compound	symmetry	system	method	remark	result
amorphous In-Ga-O with In:Ga = 2:1	-	Ga atom (bonded to 4 O; 3.88 Å from the defect) at interstitial H (charge -1; as H on metal; nearest metals Ga at 1.6 Å, In at 2.3 Å, In at 2.9 Å, In at 3.5 Å and In at 3.6 Å)	r2SCAN meta-GGA	such values missed their lab check; a learned potential made the glass; usually not the lowest form at this charge; includes a lasting rearrangement of the glass; the sign means little, as η is near 1	NQCC C_Q for Ga-71 -32.9 MHz; quadrupole asymmetry parameter η 0.96
amorphous SiO2 on amorphous InGaZnO4 (model 2)	-	Si atom (bonded to 3 O at 1.63 to 1.65 Å and 1 Si at 2.37 Å; 1.4 Å from the defect's centre; 5.6 Å into the amorphous SiO2 from the interface) at an O vacancy (charge 0; 5.7 Å into the amorphous SiO2 from the interface) in a stack	r²SCAN ΔSCF on HSE06 geometries	atoms' shifts narrowly missed their lab check; one small model of the interface; the frozen core made Si's shifts 12% too large in test molecules	Si 2p BE shift vs. the same atom without the defect -0.68 eV
wurtzite AlN with Mg on 16.7% of the cation sites and Si on 16.7% of the cation sites	-	(0001) film at -1% biaxial strain, one quasi-random Al32Mg8Si8N48 cell	r²SCAN+rVV10	-	d_mean(Si), bond length 1.762 angstrom
hexagonal VN (vanadium nitride)	#187	Zn diffusion by exchange with a vacancy, replacing vanadium, with a vanadium-site vacancy as its partner	PBEsol on r²SCAN geometries	not checked against measurements; a structure wasn't relaxed in its final electronic state	vacancy–solute binding energy, positive for attraction 0.52 eV